Compound; Case; Functional; Remark; Result
gaseous Co(CO)2(NO)(NH3); name: amminedicarbonyl(nitrosyl)cobalt; binary-encounter-Bethe (BEB) theory on G0W0 levels//ωB97X-D3(BJ); "not checked against measurements; spin-contaminated"; "electron-impact total ionization cross section (TICS) at 8 eV 0.0805 Å²; electron-impact total ionization cross section (TICS) at 10 eV 0.680 Å²; electron-impact total ionization cross section (TICS) at 12 eV 1.36 Å²; electron-impact total ionization cross section (TICS) at 15 eV 2.38 Å²; electron-impact total ionization cross section (TICS) at 20 eV 5.18 Å²; electron-impact total ionization cross section (TICS) at 30 eV 10.1 Å²"
monoclinic gallium(III) oxide; Ge–Be defect pair (Ge_Ga–Be_Ga), in its lowest form at each charge; r²SCAN; "the supercell may bias an open shell's anisotropy; not checked against measurements"; "rate of change of the formation energy with equibiaxial tensile strain in (001), charge +1, Fermi level at the top of the valence band 138 meV/%; rate of change of formation energy with axial tensile strain, stress applied along [100] only, charge +1, electron chemical potential at the valence band maximum 19 meV/%"